## Si(100)-(2×1), with one H on each dimer atom, band of the Si-B stretch of B bonded to two Cl and Si (mixed with the symmetric B-Cl stretch of Cl bonded to B; one mode per cell) at the reacting site after the step Si-H* + BCl3 → Si-BCl2* + HCl, 1.2 nm² cell
PBEsol results
remark: not checked against measurements; the product may have lower forms
IR band intensity per simulation cell (electric field along the surface normal): 54 km/mol

## (101) surface of α-cristobalite SiO₂ with 4.9 Q³ silanols/nm², band of the antisymmetric Si-O stretch of O bonded to two Si (one mode per cell) at the reacting site before the step O-SiH2I* + H2O → O-SiH2(OH)* + HI (earlier: SiH2I2 binds at O-H and loses I as HI), 1.6 nm² cell
PBEsol results
remark: not checked against measurements
IR band intensity per simulation cell (electric field along the surface normal): 290 km/mol

## β-Si₃N₄(0001) functionalized with NH₂ at 6.0/nm² and NH at 6.0/nm², band of the antisymmetric C-H stretch of CH3 bonded to O (5 modes per cell) at the reacting site after the step N-H* + Hf(OMe)4 → N-Hf(OMe)3* + MeOH, 1.5 nm² cell
PBEsol results
remark: not checked against measurements; the product may have lower forms
IR band intensity per simulation cell (electric field along the surface normal): 86 km/mol

## H-terminated Ge(110) (apart from the reaction site), band of the bend of GeH bonded to three Ge (4 modes per cell) at the reacting site after the step SiH3CH3(g) → SiH2CH3* + H* (at two bonded surface atoms (bare Ge and bare Ge)), 1.4 nm² cell
PBEsol results
remark: not checked against measurements; the product may have lower forms
IR band intensity per simulation cell (electric field along the surface normal): 2.7 km/mol

## (1̄11) facet of monoclinic HfO₂ hydroxylated to 2.3 terminal and 2.3 bridging OH sites per nm², band of the twist of CH2 bonded to C and S (mixed with the rock of CH3 bonded to C; wag of CH2 bonded to C and S; one mode per cell) at the reacting site after the step OH* + EtSH → SEt* + H2O, 1.3 nm² cell
rev-vdW-DF2 results
remark: not checked against measurements; the product may have lower forms
IR band intensity per simulation cell (electric field along the surface normal): 0.8 km/mol

## hydroxylated (0001) surface of α-Al₂O₃ at a bridging OH coverage of 15.3 nm⁻², band of the O-H stretch of weakly hydrogen-bonded OH bonded to two Al (the higher in wavenumber of 2 such; 2 modes per cell) at the reacting site after the step O-H* + MoOCl4 → O-MoOCl3* + HCl, 1.4 nm² cell
PBEsol results
remark: not checked against measurements; the product may have lower forms; rough, from few k-points
infrared band strength per cell, summed over the two in-plane axes: 700 km/mol

## Si₀.₅Ge₀.₅(100)-(2×1) at 1 ML H coverage (one H on each dimer atom), band of the bend of SiH bonded to three Ge (2 modes per cell) at the reacting site before the step Si-H* + HfCl4 → Si-HfCl3* + HCl, 1.2 nm² cell
PBEsol results
remark: not checked against measurements; one random arrangement of the alloy
IR band intensity per simulation cell (electric field along the surface normal): 0.2 km/mol

## AlN(10-10), with one NH2 on each top Al and one H on each top N, band of the C-H stretch of CH3 bonded to N (mixed with the antisymmetric C-H stretch of CH3 bonded to N; the 2nd highest in wavenumber of 3 such; one mode per cell) at the reacting site after the step N-H* + Hf(NMe2)4 → N-Hf(NMe2)3* + HNMe2, 0.9 nm² cell
rev-vdW-DF2 results
remark: not checked against measurements; the product may have lower forms
IR band intensity per simulation cell (electric field along the surface normal): 76 km/mol